Relaxed structures from a DFT study of Ta on Ge's site in GeSi3 (P-4m2)

They can include metastable forms and reference structures, such as a clean host or a free molecule. Learned potentials proposed many of the starting structures, and made any amorphous part.

A periodic cell (Ge11Si36Ta, charge +1), relaxed in r2SCAN with forces of up to 0.14 eV/Å left:
48
Lattice="-3.8855 -7.7711 -5.4926 3.8855 -7.7711 5.4926 -7.7711 3.8855 5.4926" pbc="T T T"
Si -5.758 -5.918 -2.833
Si -5.752 -3.95 -1.482
Si -1.998 -3.945 -1.49
Si -1.917 -11.677 -1.356
Si -5.842 -7.77 -1.384
Si -1.934 -7.758 -1.398
Ge -3.884 -11.646 0.007
Ge 0.003 -7.754 0.007
Ge -7.78 -7.747 0.019
Ge -3.876 -7.746 -0.011
Ge -7.644 -3.895 0.003
Ge -3.871 -3.895 -0.004
Si 0.011 -14.019 1.135
Si -3.849 -9.687 1.365
Si 0.008 -9.741 1.403
Si -7.764 -5.819 1.416
Si -3.889 -5.823 1.406
Si -0.024 -5.754 1.38
Si -3.891 -1.951 1.395
Si -7.743 -1.941 1.384
Si -0.02 -1.945 1.654
Si -9.752 -2.04 2.624
Si -1.931 -9.728 2.745
Si -5.788 -9.617 2.684
Si 1.943 -9.71 2.793
Si -9.65 -5.849 2.829
Si -5.825 -5.798 2.763
Si -1.951 -5.819 2.752
Si -2.028 -1.978 2.841
Si -5.825 -1.931 2.755
Si -5.681 -11.467 4.108
Si -1.964 -7.775 4.074
Si -5.825 -7.738 4.093
Si 1.785 -7.625 4.096
Si -5.828 -3.863 4.102
Si -1.971 -3.925 4.144
Si -5.81 0.024 4.083
Ta -7.766 3.177 5.023
Ge -7.81 0.1 5.407
Ge -7.739 -7.92 5.514
Ge -3.89 -7.758 5.502
Ge -3.905 -3.881 5.534
Ge -0.104 -7.741 5.564
Si -3.896 -5.815 6.928
Si -0.01 -5.779 6.942
Si -3.879 -1.924 6.89
Si -5.847 -1.859 8.182
Si -1.973 -5.775 8.303

A periodic cell (Ge11Si36Ta, charge -1, atomic moments summing to 1.1 μB), relaxed in r2SCAN:
48
Lattice="-3.8855 -7.7711 -5.4926 3.8855 -7.7711 5.4926 -7.7711 3.8855 5.4926" pbc="T T T"
Si -1.928 -9.737 -2.711
Si -5.837 -5.803 -2.709
Si -1.921 -5.785 -2.71
Si -1.933 -11.685 -1.408
Si -5.826 -7.767 -1.402
Si -1.928 -7.76 -1.421
Si -5.838 -3.873 -1.371
Si -1.932 -3.853 -1.389
Ta -0.008 -15.531 0.004
Ge -7.769 -7.767 -0.002
Ge -3.865 -7.756 -0.019
Ge -0.01 -7.77 0.003
Ge -7.781 -3.874 0.02
Ge -3.874 -3.874 0.014
Si -3.865 -9.701 1.364
Si -0.012 -9.734 1.362
Si -7.781 -5.83 1.405
Si -3.883 -5.827 1.4
Si -0.013 -5.812 1.363
Si -7.78 -1.93 1.407
Si -3.876 -1.935 1.408
Si 0.01 -13.538 1.494
Si 0.004 -1.989 1.485
Si -5.8 -9.704 2.701
Si -1.939 -9.723 2.741
Si 1.913 -9.744 2.705
Si -5.833 -5.833 2.746
Si -1.938 -5.828 2.747
Si -5.828 -1.937 2.746
Si -1.953 -1.969 2.79
Si -5.772 -11.659 4.01
Si 1.884 -7.781 3.988
Si -5.834 -7.787 4.067
Si -1.949 -7.781 4.078
Si -5.835 -3.887 4.086
Si -1.964 -3.906 4.118
Si -5.823 0.01 4.074
Ge -7.772 -7.801 5.479
Ge -3.894 -7.778 5.477
Ge 0.004 -7.784 5.469
Ge -3.904 -3.906 5.515
Ge 0.011 -3.897 5.489
Ge -7.765 0.033 5.485
Si -3.893 -5.854 6.893
Si 0.024 -5.85 6.871
Si -3.889 -1.94 6.884
Si -1.914 -5.845 8.198
Si -5.857 -1.927 8.194

A periodic cell (Ge11Si36Ta, charge -3), relaxed in r2SCAN with forces of up to 0.14 eV/Å left:
48
Lattice="-3.8855 -7.7711 -5.4926 3.8855 -7.7711 5.4926 -7.7711 3.8855 5.4926" pbc="T T T"
Si -1.935 -9.727 -2.693
Si -5.823 -5.795 -2.683
Si -1.922 -5.765 -2.692
Si -1.921 -11.683 -1.407
Si -5.827 -7.752 -1.386
Si -1.919 -7.743 -1.421
Si -5.85 -3.857 -1.358
Si -1.918 -3.832 -1.385
Ge -3.868 -11.659 0.004
Ge 0.006 -11.724 0.011
Ge -7.765 -7.757 0.016
Ge -0.018 -7.752 0.024
Ge -3.854 -7.741 -0.011
Ge -7.802 -3.861 0.032
Ge -3.865 -3.862 0.019
Ge 0.013 -3.788 0.019
Si -0.015 -9.741 1.345
Si -0.01 -5.775 1.348
Si -3.871 -9.683 1.367
Si -7.785 -5.821 1.424
Si -3.881 -5.815 1.414
Si -7.785 -1.92 1.418
Si -3.866 -1.929 1.429
Si 0.013 -13.595 1.504
Si 0.022 -1.865 1.457
Si -5.799 -9.713 2.718
Si -1.935 -9.709 2.75
Si 1.908 -9.749 2.698
Si 1.907 -5.8 2.703
Si -5.835 -5.836 2.767
Si -1.925 -5.82 2.759
Si -5.829 -1.923 2.763
Si -1.921 -1.946 2.799
Si 1.851 -7.784 3.962
Si -5.821 -11.655 4.052
Si -5.837 -7.791 4.074
Si -1.937 -7.772 4.093
Si -5.845 -3.879 4.095
Si -1.964 -3.889 4.119
Si -5.822 0.024 4.082
Ge -3.891 -7.767 5.485
Ge 0.019 -7.779 5.492
Ta 3.821 -7.72 5.455
Ge -3.901 -3.9 5.518
Si -3.889 -5.843 6.9
Si 0.033 -5.842 6.885
Si -3.892 -1.934 6.893
Si -1.906 -5.828 8.212

A periodic cell (Ge11Si36Ta, charge -2, atomic moments summing to 0.7 μB), relaxed in r2SCAN with forces of up to 0.12 eV/Å left:
48
Lattice="-3.8855 -7.7711 -5.4926 3.8855 -7.7711 5.4926 -7.7711 3.8855 5.4926" pbc="T T T"
Si -1.931 -9.734 -2.704
Si -5.829 -5.806 -2.706
Si -1.921 -5.785 -2.705
Si -1.926 -11.687 -1.41
Si -5.826 -7.766 -1.403
Si -1.926 -7.758 -1.425
Si -5.833 -3.87 -1.374
Si -1.919 -3.852 -1.393
Ge 0 -11.715 0.009
Ge -7.767 -7.768 0.005
Ge -3.863 -7.752 -0.019
Ge -0.02 -7.769 0.013
Ge -7.777 -3.873 0.02
Ge -3.866 -3.875 0.016
Si -0.018 -9.741 1.346
Si -0.017 -5.805 1.349
Si -3.867 -9.695 1.362
Si -7.783 -5.83 1.409
Si -3.887 -5.829 1.407
Si -7.78 -1.93 1.409
Si -3.875 -1.936 1.413
Si 0.011 -13.611 1.491
Si 0.008 -1.916 1.476
Si 1.904 -9.759 2.697
Si -5.797 -9.702 2.709
Si -1.938 -9.718 2.743
Si 1.904 -5.806 2.701
Si -5.838 -5.837 2.757
Si -1.934 -5.834 2.75
Si -1.943 -1.962 2.788
Si -5.829 -1.934 2.753
Si -5.769 -11.66 4.006
Si 1.864 -7.787 3.953
Si -5.839 -7.789 4.072
Si -1.943 -7.782 4.082
Si -5.845 -3.885 4.091
Si -1.966 -3.906 4.11
Si -5.822 0.011 4.078
Ge -3.892 -7.776 5.479
Ge 0.012 -7.786 5.473
Ge -3.904 -3.903 5.518
Ge 0.013 -3.897 5.488
Ge -7.758 0.058 5.505
Si -3.892 -5.85 6.899
Si 0.027 -5.852 6.872
Si -3.892 -1.941 6.892
Si -1.909 -5.848 8.203
Ta -3.911 -3.874 10.931

A periodic cell (Ge11Si36Ta, charge -2, atomic moments summing to 1.3 μB), relaxed in r2SCAN with forces of up to 0.11 eV/Å left:
48
Lattice="-3.8855 -7.7711 -5.4926 3.8855 -7.7711 5.4926 -7.7711 3.8855 5.4926" pbc="T T T"
Ta -3.879 -7.763 -5.435
Si -1.92 -9.75 -2.691
Si -5.845 -5.793 -2.698
Si -1.919 -5.771 -2.69
Si -1.922 -11.708 -1.406
Si -5.824 -7.761 -1.413
Si -1.927 -7.759 -1.428
Si -5.855 -3.856 -1.37
Si -1.931 -3.834 -1.379
Ge -3.864 -7.75 -0.023
Ge -0.011 -7.769 -0.003
Ge -7.807 -3.868 0.017
Ge -3.884 -3.865 0.019
Si -3.867 -9.704 1.354
Si -0.009 -9.731 1.359
Si -7.787 -5.823 1.4
Si -3.882 -5.826 1.391
Si -0.012 -5.815 1.361
Si -7.79 -1.932 1.406
Si -3.872 -1.925 1.404
Si 0.01 -13.529 1.529
Si 0.007 -1.998 1.526
Si -5.804 -9.718 2.688
Si -1.941 -9.72 2.74
Si 1.915 -9.727 2.706
Si -5.834 -5.838 2.74
Si -1.942 -5.833 2.745
Si -5.829 -1.93 2.74
Si -1.959 -1.97 2.803
Si -5.81 -11.659 4
Si 1.938 -7.781 4
Si -5.831 -7.797 4.054
Si -1.937 -7.782 4.069
Si -5.842 -3.887 4.07
Si -1.972 -3.92 4.112
Si -5.828 0.019 4.065
Ge -7.761 -7.814 5.487
Ge -3.887 -7.782 5.468
Ge 0.029 -7.789 5.454
Ge -3.914 -3.913 5.506
Ge 0.009 -3.905 5.485
Ge -7.761 0.045 5.499
Ge -3.884 0.007 5.484
Si -3.899 -5.859 6.883
Si 0.025 -5.857 6.864
Si -3.893 -1.941 6.867
Si -1.917 -5.836 8.187
Si -5.85 -1.948 8.193

A periodic cell (Ge11Si36Ta, charge +1), relaxed in r2SCAN with forces of up to 0.14 eV/Å left:
48
Lattice="-3.8855 -7.7711 -5.4926 3.8855 -7.7711 5.4926 -7.7711 3.8855 5.4926" pbc="T T T"
Si -2.026 -9.687 -2.811
Si -2.022 -5.839 -2.814
Si -5.952 -5.799 -2.674
Si -1.976 -11.632 -1.42
Si -5.879 -7.773 -1.392
Si -1.991 -7.759 -1.435
Si -5.947 -3.852 -1.374
Si -2.038 -3.91 -1.415
Ge -0.029 -7.768 -0.003
Ge -3.917 -7.746 -0.024
Ge -0.051 -4.005 -0.035
Ge -7.928 -3.875 0.025
Ge -3.974 -3.893 0.022
Ta -11.015 -3.88 0.498
Si -0.21 -13.429 1.407
Si -3.863 -9.684 1.358
Si -7.82 -5.836 1.397
Si -3.908 -5.834 1.408
Si -0.222 -2.101 1.387
Si -7.827 -1.919 1.391
Si -3.945 -1.941 1.396
Si 0.026 -9.655 1.474
Si 0.028 -5.89 1.474
Si -5.816 -9.645 2.654
Si -5.857 -5.819 2.741
Si -5.881 -1.95 2.741
Si -1.959 -9.697 2.752
Si 2.001 -9.674 2.848
Si -1.952 -5.838 2.758
Si -2.07 -1.98 2.819
Si -5.912 -11.65 3.857
Si -5.812 -7.766 4.066
Si -1.871 -7.771 4.1
Si -5.854 -3.887 4.088
Si -1.986 -3.92 4.131
Si -5.876 -0.005 4.068
Si 2.331 -7.784 4.367
Ge -3.859 -7.775 5.47
Ge 0.133 -7.783 5.486
Ge -7.765 -7.652 5.456
Ge -3.927 -3.904 5.517
Ge -0.018 -3.877 5.497
Ge -3.948 0.003 5.485
Si -3.929 -5.855 6.883
Si -0.019 -5.839 6.859
Si -3.911 -1.936 6.878
Si -1.965 -5.892 8.156
Si -5.754 -1.996 8.341

A periodic cell (Ge11Si36Ta, atomic moments summing to 0.5 μB), relaxed in r2SCAN with forces of up to 0.15 eV/Å left:
48
Lattice="-3.8855 -7.7711 -5.4926 3.8855 -7.7711 5.4926 -7.7711 3.8855 5.4926" pbc="T T T"
Si -2.034 -9.678 -2.81
Si -2.052 -5.822 -2.802
Si -5.977 -5.778 -2.662
Si -1.964 -11.631 -1.426
Si -5.884 -7.768 -1.401
Si -1.98 -7.75 -1.434
Si -2.022 -3.912 -1.392
Si -5.945 -3.841 -1.361
Ge -0.029 -7.773 0.015
Ge -3.916 -7.745 -0.032
Ge -0.049 -3.973 0.007
Ge -7.933 -3.871 0.002
Ge -3.963 -3.885 0.03
Ta -10.938 -3.835 0.484
Si -0.25 -13.477 1.434
Si -3.863 -9.684 1.352
Si -7.83 -5.831 1.386
Si -3.911 -5.836 1.409
Si -0.221 -2.01 1.359
Si -7.857 -1.924 1.391
Si -3.948 -1.935 1.408
Si 0.041 -9.672 1.478
Si 0.035 -5.888 1.48
Si -5.815 -9.657 2.642
Si -5.867 -5.825 2.741
Si -5.9 -1.947 2.741
Si -1.954 -9.695 2.75
Si -1.953 -5.837 2.762
Si -2.053 -1.98 2.81
Si 2.008 -9.672 2.865
Si 2.021 -5.9 2.865
Si -5.905 -11.678 3.812
Si -5.83 -7.779 4.06
Si -1.864 -7.772 4.099
Si -5.864 -3.888 4.089
Si -1.992 -3.914 4.127
Si -5.895 0 4.067
Si 2.389 -7.797 4.401
Ge -3.869 -7.786 5.455
Ge 0.161 -7.793 5.471
Ge -7.769 -7.687 5.488
Ge -3.932 -3.914 5.516
Ge -0.014 -3.881 5.488
Ge -3.956 0 5.479
Si -0.02 -5.851 6.845
Si -3.943 -5.872 6.876
Si -3.919 -1.94 6.874
Si -1.968 -5.902 8.125

A periodic cell (Ge11Si36Ta, charge +1), relaxed in r2SCAN with forces of up to 0.11 eV/Å left:
48
Lattice="-3.8855 -7.7711 -5.4926 3.8855 -7.7711 5.4926 -7.7711 3.8855 5.4926" pbc="T T T"
Ta -3.881 -7.76 -5.42
Si -5.859 -5.814 -2.713
Si -1.941 -11.671 -1.4
Si -5.822 -7.772 -1.399
Si -1.939 -7.764 -1.405
Si -5.85 -3.871 -1.39
Si -1.959 -3.864 -1.382
Ge -3.879 -11.654 -0.004
Ge -3.877 -7.76 -0.006
Ge -7.787 -3.887 0.037
Ge -3.899 -3.887 0.017
Si -3.868 -9.708 1.376
Si -0.008 -9.704 1.385
Si -7.772 -5.846 1.403
Si -3.884 -5.832 1.4
Si -0.006 -5.83 1.387
Si -7.774 -1.927 1.398
Si -3.89 -1.948 1.403
Si 0.002 -13.457 1.497
Si -0.004 -2.064 1.494
Si -5.817 -9.686 2.698
Si -1.942 -9.72 2.737
Si -5.825 -5.831 2.741
Si -1.94 -5.827 2.741
Si -5.832 -1.947 2.741
Si -9.685 -5.838 2.778
Si -1.982 -1.962 2.787
Si -9.681 -1.919 2.777
Si -5.787 -11.66 3.999
Si 1.898 -7.773 4.006
Si -5.808 -7.776 4.063
Si -1.934 -7.777 4.064
Si -5.826 -3.89 4.078
Si -1.953 -3.908 4.108
Si -5.818 -0.005 4.067
Ge -7.755 -7.753 5.45
Ge -3.873 -7.779 5.472
Ge -0.005 -7.779 5.5
Ge -7.766 -3.878 5.48
Ge -3.897 -3.9 5.499
Ge -7.764 -0.005 5.452
Ge -3.887 0.001 5.481
Si -3.89 -5.849 6.873
Si 0.009 -5.825 6.874
Si -3.885 -1.943 6.867
Si -5.833 -5.867 8.204
Si -1.938 -5.866 8.196
Si -5.828 -1.91 8.202

A periodic cell (Ge23Si72Ta, charge +1), relaxed in r2SCAN:
96
Lattice="7.7711 0 -10.9852 3.8855 11.6566 -5.4926 7.7711 3.8855 10.9852" pbc="T T T"
Si 9.705 7.738 -12.36
Si 9.717 11.657 -12.368
Si 13.603 11.67 -12.371
Ge 11.651 7.774 -10.971
Ge 11.66 11.66 -10.97
Si 7.631 2.113 -9.555
Si 11.668 5.824 -9.575
Si 7.778 5.859 -9.555
Si 7.809 9.69 -9.608
Si 11.661 9.718 -9.567
Si 15.604 13.623 -9.515
Si 9.686 1.933 -8.259
Si 9.727 5.828 -8.228
Si 9.718 9.693 -8.222
Si 13.602 9.717 -8.23
Si 13.635 13.606 -8.214
Si 5.81 11.652 -7.136
Si 5.823 3.916 -6.866
Si 9.704 3.884 -6.887
Si 5.844 7.757 -6.89
Si 9.74 7.752 -6.86
Si 13.6 7.772 -6.893
Si 9.665 11.658 -6.912
Si 13.575 11.657 -6.886
Ge 7.77 3.879 -5.476
Ge 11.666 3.871 -5.476
Ge 7.781 7.755 -5.483
Ge 7.686 11.654 -5.492
Ge 11.612 11.656 -5.488
Ge 15.529 11.656 -5.488
Ge 11.689 7.744 -5.448
Ta 4.557 11.662 -5.024
Si 7.802 1.94 -4.067
Si 3.924 1.954 -4.12
Si 3.895 5.787 -4.069
Si 7.803 5.818 -4.072
Si 3.738 9.556 -4.07
Si 7.755 9.703 -4.093
Si 11.648 9.712 -4.087
Si 15.54 9.712 -4.093
Si 11.644 13.597 -4.085
Si 15.526 13.598 -4.086
Si 11.715 5.79 -4.03
Si 5.798 9.743 -2.769
Si 13.596 9.717 -2.754
Si 5.841 1.956 -2.746
Si 5.848 5.822 -2.745
Si 9.749 5.818 -2.723
Si 9.705 9.715 -2.746
Si 9.703 13.594 -2.743
Si 13.585 13.599 -2.744
Si 17.409 13.573 -2.676
Si 13.684 5.759 -2.65
Si 1.969 3.891 -1.402
Si 5.872 3.889 -1.389
Si 9.814 3.884 -1.371
Si 5.802 7.775 -1.417
Si 9.719 7.773 -1.402
Si 13.591 7.771 -1.418
Si 9.709 11.653 -1.402
Si 13.595 11.653 -1.408
Si 13.998 3.883 -1.138
Ge 3.912 3.89 -0.001
Ge 7.832 3.882 0.008
Ge 11.816 3.883 0.014
Ge 7.762 7.78 -0.019
Ge 11.661 7.771 0.007
Ge 15.543 7.868 -0.039
Ge 11.652 11.648 -0.008
Ge 15.533 11.643 -0.007
Ge 7.793 11.683 0.033
Ge 15.536 15.536 0.003
Si 3.871 1.948 1.399
Si 7.761 5.832 1.392
Si 11.641 5.825 1.405
Si 7.763 9.714 1.396
Si 11.651 9.714 1.403
Si 11.655 13.586 1.392
Si 9.698 5.83 2.742
Si 9.705 9.713 2.738
Si 13.595 9.711 2.743
Si 13.628 13.522 2.672
Si 5.833 5.826 2.754
Si 13.523 5.855 2.815
Si 9.8 13.659 2.846
Si 5.826 3.881 4.092
Si 9.707 3.886 4.087
Si 9.709 7.772 4.082
Si 9.699 11.653 4.082
Ge 7.772 3.882 5.495
Ge 7.769 7.776 5.486
Ge 11.647 7.773 5.482
Ge 11.651 11.561 5.461
Si 7.77 5.834 6.884
Si 9.743 5.897 8.162
Si 9.713 9.711 8.235

A periodic cell (Ge23Si72Ta, atomic moments summing to 0.6 μB), relaxed in r2SCAN:
96
Lattice="7.7711 0 -10.9852 3.8855 11.6566 -5.4926 7.7711 3.8855 10.9852" pbc="T T T"
Si 9.704 7.761 -12.379
Si 9.709 11.652 -12.382
Si 13.597 11.655 -12.391
Ta 7.771 0.001 -10.978
Ge 7.771 3.931 -10.981
Ge 7.768 7.776 -10.979
Ge 11.658 7.772 -10.989
Ge 11.656 11.654 -10.987
Si 11.658 5.83 -9.582
Si 7.772 5.853 -9.57
Si 7.78 9.712 -9.583
Si 11.66 9.712 -9.584
Si 15.531 13.585 -9.588
Si 7.775 2.034 -9.52
Si 9.738 1.959 -8.216
Si 5.828 5.829 -8.235
Si 9.719 5.837 -8.234
Si 5.836 9.695 -8.247
Si 9.721 9.717 -8.235
Si 13.601 9.711 -8.236
Si 13.594 13.597 -8.235
Si 5.823 3.89 -6.89
Si 9.734 3.901 -6.879
Si 5.832 7.765 -6.889
Si 9.716 7.777 -6.891
Si 13.601 7.771 -6.889
Si 5.921 11.658 -6.942
Si 9.752 11.658 -6.891
Si 13.614 11.654 -6.894
Ge 3.883 0.002 -5.481
Ge 3.886 3.88 -5.491
Ge 7.775 3.881 -5.496
Ge 11.672 3.891 -5.472
Ge 3.886 7.726 -5.494
Ge 7.774 7.769 -5.489
Ge 11.656 7.781 -5.491
Ge 7.824 11.657 -5.483
Ge 11.683 11.66 -5.486
Ge 15.55 11.653 -5.488
Si 3.899 1.949 -4.093
Si 7.771 1.939 -4.092
Si 3.886 5.804 -4.081
Si 7.771 5.823 -4.092
Si 11.654 5.842 -4.085
Si 7.78 9.709 -4.087
Si 11.663 9.719 -4.085
Si 15.544 9.712 -4.085
Si 11.659 13.599 -4.083
Si 15.536 13.594 -4.088
Si 3.885 9.622 -4.031
Si 1.957 1.962 -2.758
Si 13.597 5.853 -2.751
Si 5.835 1.944 -2.74
Si 1.943 5.823 -2.742
Si 5.832 5.822 -2.742
Si 9.709 5.827 -2.741
Si 5.848 9.705 -2.731
Si 9.719 9.714 -2.743
Si 13.603 9.718 -2.74
Si 13.6 13.601 -2.74
Si 17.464 13.588 -2.727
Si 13.51 3.884 -1.454
Si 1.941 3.888 -1.397
Si 5.817 3.883 -1.395
Si 9.681 3.882 -1.401
Si 5.841 7.76 -1.394
Si 9.714 7.77 -1.401
Si 13.599 7.781 -1.394
Si 9.713 11.655 -1.402
Si 13.598 11.659 -1.399
Ge 3.878 3.887 0.006
Ge 7.751 3.882 0.006
Ge 11.609 3.885 0.007
Ge 7.778 7.762 0.012
Ge 11.655 7.771 0.003
Ge 7.766 11.647 -0.004
Ge 11.655 11.655 0.004
Si 3.894 1.945 1.408
Si 7.769 5.819 1.411
Si 11.649 5.83 1.405
Si 7.772 9.708 1.405
Si 11.656 9.711 1.407
Si 11.655 13.596 1.408
Si 9.701 13.577 2.735
Si 5.832 1.944 2.753
Si 5.827 5.83 2.752
Si 9.712 5.826 2.752
Si 13.579 5.831 2.762
Si 9.714 9.71 2.75
Si 5.833 3.887 4.095
Si 9.717 3.885 4.095
Si 9.714 7.768 4.092
Si 9.716 11.647 4.093
Ge 7.775 3.882 5.5
Ge 7.774 7.769 5.499
Si 7.775 5.824 6.9

A periodic cell (Ge23Si72Ta, charge +1), relaxed in r2SCAN:
96
Lattice="7.7711 0 -10.9852 3.8855 11.6566 -5.4926 7.7711 3.8855 10.9852" pbc="T T T"
Si 9.714 7.764 -12.372
Si 9.714 11.663 -12.372
Si 13.598 11.661 -12.375
Ge 11.657 7.771 -10.979
Ge 11.657 11.657 -10.981
Si 7.774 5.838 -9.568
Si 11.66 5.833 -9.575
Si 7.783 9.71 -9.593
Si 11.658 9.72 -9.58
Si 15.53 13.596 -9.592
Si 7.783 2.019 -9.514
Si 9.748 1.955 -8.206
Si 9.719 5.831 -8.234
Si 9.715 9.712 -8.242
Si 13.598 9.713 -8.239
Si 13.599 13.593 -8.237
Si 5.902 11.657 -6.973
Si 5.829 3.898 -6.88
Si 9.719 3.904 -6.872
Si 5.84 7.767 -6.891
Si 9.71 7.778 -6.893
Si 13.598 7.775 -6.897
Si 9.718 11.657 -6.897
Si 13.597 11.655 -6.893
Ge 7.773 3.888 -5.484
Ge 11.666 3.891 -5.482
Ge 7.775 7.768 -5.49
Ge 11.656 7.782 -5.504
Ge 7.79 11.657 -5.465
Ge 11.655 11.659 -5.489
Ge 15.538 11.655 -5.491
Si 3.897 1.948 -4.091
Si 7.771 1.946 -4.085
Si 3.891 5.821 -4.078
Si 7.773 5.833 -4.081
Si 11.646 5.848 -4.099
Si 7.776 9.706 -4.083
Si 11.654 9.72 -4.09
Si 15.543 9.717 -4.089
Si 11.655 13.607 -4.091
Si 15.533 13.596 -4.084
Si 3.883 9.623 -4.007
Si 13.596 5.866 -2.777
Si 13.599 9.715 -2.754
Si 5.832 1.943 -2.742
Si 5.833 5.827 -2.741
Si 9.717 5.83 -2.745
Si 5.858 9.704 -2.714
Si 9.718 9.71 -2.744
Si 9.722 13.6 -2.743
Si 13.591 13.599 -2.746
Si 17.45 13.596 -2.716
Si 13.512 3.889 -1.49
Si 1.955 3.896 -1.399
Si 5.827 3.888 -1.398
Si 9.705 3.887 -1.408
Si 5.835 7.761 -1.379
Si 9.712 7.772 -1.398
Si 13.591 7.783 -1.402
Si 9.711 11.657 -1.405
Si 13.595 11.657 -1.407
Ge 3.889 3.89 0.004
Ge 7.772 3.89 0.003
Ge 11.633 3.886 0.022
Ge 7.78 7.769 0.01
Ge 11.654 7.775 0
Ge 15.543 7.805 -0.024
Ge 7.773 11.65 -0.004
Ge 11.654 11.651 -0.011
Ge 15.535 11.655 -0.008
Si 3.894 1.958 1.412
Si 7.774 5.832 1.411
Si 11.654 5.842 1.407
Si 7.769 9.718 1.407
Si 11.655 9.721 1.404
Si 11.657 13.597 1.388
Si 5.832 5.828 2.748
Si 9.713 9.707 2.741
Si 13.596 9.714 2.745
Si 9.709 13.56 2.716
Si 13.607 13.566 2.716
Si 9.715 5.826 2.75
Si 13.573 5.836 2.773
Si 5.829 3.889 4.094
Si 9.715 3.887 4.091
Si 9.714 7.773 4.091
Si 9.702 11.647 4.091
Ge 7.773 3.886 5.489
Ge 11.653 3.885 5.494
Ge 7.77 7.78 5.482
Ge 11.648 7.774 5.496
Ge 11.656 11.625 5.47
Ta 11.647 15.53 5.49
Si 7.77 5.84 6.879
Si 9.713 5.864 8.211
Si 9.714 9.719 8.236

A periodic cell (Ge23Si72Ta, charge -1, atomic moments summing to 1.1 μB), relaxed in r2SCAN:
96
Lattice="7.7711 0 -10.9852 3.8855 11.6566 -5.4926 7.7711 3.8855 10.9852" pbc="T T T"
Si 9.712 9.698 -13.709
Si 9.704 7.762 -12.379
Si 9.717 11.661 -12.386
Si 13.594 11.655 -12.399
Ge 7.778 3.912 -10.986
Ge 7.776 7.771 -10.988
Ge 11.658 7.77 -10.987
Ge 11.66 11.656 -10.988
Si 7.774 5.847 -9.58
Si 11.659 5.833 -9.578
Si 7.781 9.712 -9.603
Si 11.66 9.719 -9.58
Si 15.539 13.586 -9.597
Si 7.777 2.015 -9.515
Si 5.856 9.702 -8.264
Si 5.824 1.963 -8.211
Si 9.728 1.966 -8.212
Si 5.838 5.835 -8.235
Si 9.716 5.83 -8.237
Si 9.712 9.717 -8.246
Si 13.606 9.713 -8.242
Si 13.605 13.599 -8.238
Si 5.895 11.653 -6.957
Si 5.82 3.903 -6.882
Si 9.736 3.902 -6.869
Si 5.831 7.779 -6.894
Si 9.708 7.782 -6.901
Si 13.604 7.777 -6.893
Si 9.733 11.659 -6.889
Si 13.617 11.658 -6.892
Ge 3.893 0.002 -5.495
Ge 3.891 3.891 -5.486
Ge 7.774 3.888 -5.491
Ge 11.67 3.9 -5.471
Ge 3.89 7.752 -5.49
Ge 7.77 7.772 -5.493
Ge 11.65 7.786 -5.509
Ge 7.789 11.654 -5.491
Ge 11.676 11.664 -5.497
Ge 15.559 11.66 -5.49
Si 7.774 1.945 -4.085
Si 3.896 1.956 -4.103
Si 3.887 5.82 -4.085
Si 7.774 5.834 -4.083
Si 11.656 5.863 -4.095
Si 7.77 9.714 -4.085
Si 11.659 9.725 -4.092
Si 15.551 9.72 -4.085
Si 11.659 13.606 -4.085
Si 15.553 13.604 -4.081
Si 3.89 9.654 -4.036
Si 1.964 1.954 -2.766
Si 13.588 5.845 -2.766
Si 9.714 9.708 -2.75
Si 5.83 1.942 -2.744
Si 1.952 5.824 -2.743
Si 5.83 5.826 -2.741
Si 9.718 5.832 -2.744
Si 5.839 9.689 -2.728
Si 13.604 9.708 -2.749
Si 9.714 13.598 -2.746
Si 13.606 13.597 -2.747
Si 13.53 3.886 -1.472
Si 1.942 3.887 -1.403
Si 5.82 3.887 -1.395
Si 9.702 3.89 -1.397
Si 5.848 7.764 -1.38
Si 9.723 7.773 -1.393
Si 13.607 7.773 -1.399
Si 9.715 11.654 -1.403
Si 13.601 11.654 -1.403
Ge 3.878 3.884 0.002
Ge 7.763 3.886 -0.001
Ge 11.645 3.883 0
Ta 15.54 3.897 -0.006
Ge 7.786 7.759 0.016
Ge 11.667 7.769 0.005
Ge 7.759 11.649 -0.019
Ge 11.659 11.659 0.001
Si 3.884 1.946 1.409
Si 7.781 5.823 1.418
Si 11.669 5.831 1.41
Si 7.779 9.718 1.402
Si 11.665 9.719 1.41
Si 11.662 13.604 1.408
Si 5.832 5.826 2.75
Si 9.727 5.825 2.75
Si 9.718 9.714 2.746
Si 9.698 13.58 2.722
Si 5.833 3.887 4.099
Si 9.722 3.887 4.093
Si 9.72 7.775 4.095
Si 9.725 11.657 4.09
Ge 7.78 3.884 5.494
Ge 7.776 7.77 5.496
Si 7.777 5.831 6.9

A periodic cell (Ge11Si36Ta, atomic moments summing to 0.6 μB), relaxed in r2SCAN with forces of up to 0.27 eV/Å left:
48
Lattice="-3.8855 -7.7711 -5.4926 3.8855 -7.7711 5.4926 -7.7711 3.8855 5.4926" pbc="T T T"
Ta -3.834 -7.786 -5.391
Si -5.829 -5.828 -2.663
Si -1.893 -9.767 -2.641
Si -1.895 -5.812 -2.648
Si -5.805 -7.789 -1.353
Si -1.904 -7.785 -1.354
Si -1.908 -11.707 -1.341
Si -5.839 -3.898 -1.33
Si -1.925 -3.882 -1.322
Ge -3.861 -11.691 0.045
Ge -7.762 -7.796 0.029
Ge -3.847 -7.781 0.033
Ge 0.025 -7.791 0.058
Ge -7.797 -3.901 0.072
Ge -3.877 -3.91 0.066
Si 0.023 -9.751 1.426
Si -3.841 -9.725 1.409
Si -7.769 -5.866 1.443
Si -3.862 -5.856 1.449
Si 0.023 -5.838 1.427
Si -7.771 -1.946 1.444
Si -3.861 -1.971 1.453
Si 0.03 -13.509 1.56
Si 0.037 -2.064 1.559
Si -5.787 -9.719 2.724
Si -1.917 -9.746 2.784
Si -5.815 -5.856 2.781
Si -1.912 -5.849 2.791
Si -5.816 -1.964 2.781
Si -1.941 -1.985 2.833
Si -5.766 -11.683 3.997
Si -5.8 -7.811 4.103
Si -1.908 -7.803 4.114
Si 1.944 -7.804 4.061
Si -5.82 -3.912 4.12
Si -5.811 -0.015 4.109
Si -1.942 -3.926 4.159
Ge -7.732 -7.812 5.521
Ge -3.86 -7.802 5.508
Ge 0.04 -7.814 5.527
Ge -3.889 -3.93 5.542
Ge -7.741 0 5.528
Si -3.871 -5.879 6.916
Si 0.042 -5.872 6.912
Si -3.871 -1.967 6.908
Si -1.903 -5.881 8.219
Si -5.811 -5.885 8.256
Si -5.811 -1.95 8.252
